Calculated properties

## fluorinated α-Al2O3(1-102), with 8.2 terminal F and 8.2 bridging F per nm², recoil ejection of AlF from the surface, kick along the outward normal to the group AlF as a whole, which has 3 Al-O and 2 Al-F bonds to the surface and whose Al lies 1.57 Å below the highest atom, 1.22 nm² cell at 0 K
r2SCAN molecular dynamics results
remark: not checked against measurements
estimated asymptotic outward kinetic energy of AlF for an initial recoil energy of 15.79 eV: 1.24 eV